According to hybrid DFT (HSE06), cadmium indium telluride (space group I$\bar{4}$2m) has a computed smallest valence-to-conduction band separation at the same k-point of 1.35 eV. Experimentally, CdIn2Te4 (I-4) has a smallest direct gap of 1.25 eV (293 K, unpolarized, optical absorption). According to hybrid DFT (HSE06), Cd$_3$O(OH)$_4$ (space group P$\bar{3}$m1) has a computed smallest valence-to-conduction band separation at the same k-point of 2.43 eV. At the hybrid DFT (HSE06) level, Ba$_3$BiAs (barium bismuth arsenide) (space group Pnma) shows a computed smallest valence-to-conduction band separation at the same k-point of 1.15 eV. According to hybrid DFT (HSE06), Zr$_2$IBrCl$_2$ (space group P$\bar{1}$) has a computed smallest valence-to-conduction band separation at the same k-point of 0.76 eV. According to DFT (r2SCAN), SrMgTiO$_4$ (strontium magnesium titanium oxide) (space group P2/c) has a computed smallest valence-to-conduction band separation at the same k-point of 3.50 eV. According to hybrid DFT (HSE06), Na$_4$Cu$_2$S$_3$ (sodium copper sulfide) (space group C2/m) has a computed smallest valence-to-conduction band separation at the same k-point of 2.57 eV. At the DFT (r2SCAN) level, BaSrGaTaO$_6$ (space group F$\bar{4}$3m) shows a computed smallest valence-to-conduction band separation at the same k-point of 4.48 eV. According to hybrid DFT (HSE06), palmierite-type Rb$_2$PbMo$_2$O$_8$ has a computed smallest valence-to-conduction band separation at the same k-point of 4.70 eV. According to DFT-PBE, NaFeS$_2$ (sodium iron sulfide) (space group I$\bar{4}$2d) has a computed smallest valence-to-conduction band separation at the same k-point of 0.76 eV. At the hybrid DFT (HSE06) level, melanothallite (Cu$_2$OCl$_2$) shows a computed smallest valence-to-conduction band separation at the same k-point of 3.18 eV. According to hybrid DFT (HSE06), Os$_3$As$_2$P$_4$ (space group Pnnm) has a computed smallest valence-to-conduction band separation at the same k-point of 1.26 eV and a computed fundamental gap including spin–orbit effects of 1.21 eV. According to hybrid DFT (HSE06), Ta2O4TeI (space group Cm) has a computed smallest valence-to-conduction band separation at the same k-point of 1.36 eV. At the r2SCAN+rVV10 level, Cs$_8$Co$_2$S$_5$I$_3$ (space group Cm) shows a computed smallest valence-to-conduction band separation at the same k-point of 0.85 eV. According to hybrid DFT (HSE06), PdSeCl (space group P$\bar{1}$) has a computed smallest valence-to-conduction band separation at the same k-point of 1.88 eV. According to DFT-PBE, wurtzite-derived BeCN$_2$ has a computed smallest valence-to-conduction band separation at the same k-point of 5.69 eV. According to DFT (r2SCAN), LiGa$_2$O$_3$(OH) (space group Pm) has a computed smallest valence-to-conduction band separation at the same k-point of 4.44 eV. At the DFT (r2SCAN) level, K$_2$IrH$_6$ (potassium iridium hydride) (space group Fm$\bar{3}$m) shows a computed smallest valence-to-conduction band separation at the same k-point of 0.75 eV. According to r2SCANh, Li4Cu2Se3 (space group C2/m) has a computed smallest valence-to-conduction band separation at the same k-point of 2.35 eV and a crystallographic density D$_x$ of 4.26 g/cm^3. According to DFT (r2SCAN), KAg$_3$Mn(CN)$_6$ (space group P312) has a computed smallest valence-to-conduction band separation at the same k-point of 1.97 eV. According to hybrid DFT (HSE06), half-Heusler LiMgSb has a computed smallest valence-to-conduction band separation at the same k-point of 2.51 eV. According to r2SCAN+rVV10, Na$_2$Sn$_3$O$_7$ (sodium tin oxide) (space group C2/m) has a computed smallest valence-to-conduction band separation at the same k-point of 2.62 eV. According to hybrid DFT (HSE06), alpha-lead(IV) oxide (space group Pbcn) has a computed smallest valence-to-conduction band separation at the same k-point of 0.28 eV. At the hybrid DFT (HSE06) level, cubic perovskite rubidium calcium fluoride shows a computed smallest valence-to-conduction band separation at the same k-point of 8.82 eV. Experimentally, RbCaF3 (Pm-3m) has a band gap of 10.8 eV (perovskite, impurity luminescence excitation spectrum). According to DFT (r2SCAN), zinc blende cobalt(II) selenide has a computed smallest valence-to-conduction band separation at the same k-point of 1.03 eV.